DFT results

Formula  Symmetry  Case  Theory  Remark  Isotropic ⁷³Ge hyperfine coupling a [MHz]  Axial ⁷³Ge hyperfine coupling b (A∥ = a + 2b) [MHz]
alpha-germanium  -  substitutional Ag, at the measured lattice, charge -2, spin 1/2, about Cs symmetry, nucleus: Ge with 4 Ge at 2.45 to 2.46 Å, 4.01 Å from the atom with the most spin, mean of 2 alike  HSE06 hybrid DFT  probably depends on the cell's size; sensitive to the k-mesh; the isotropic part lacks core polarization  -10.0  -2.00
α-quartz GeO2  P3121  F on O's site next to F on O's site, charge -1, spin 1/2, about C1 symmetry, nucleus: Ge with 3 O at 1.81 to 1.82 Å and 1 Ge at 2.67 Å, 2.67 Å from the atom with the most spin  PBEsol on HSE06 geometries  this charge is never the stable one; the isotropic part lacks core polarization  -566  -7.44